Computed values

compound	symmetry	system	functional	calculated bandgap [eV]
tetragonal ordered PtGe0.5Si0.5	P4/mmm	cell parameters taken from Ni2GeSi	r2SCAN meta-GGA	0.00